Calculations on the (O_i + O_i) complex in β-trisilicon tetranitride [P6_3/m] (total spin moment of 0 μB in the 0 charge state and 1 μB in the -1 charge state, with a metastable structure in the 0 charge state) with HSE06 (remark: from an extrapolated curve; such barriers missed their lab check, and real ones can be far lower) yield a classical hole-capture energy barrier from the crossing of the configuration-coordinate curves, initial charge -1 of 0.05 eV.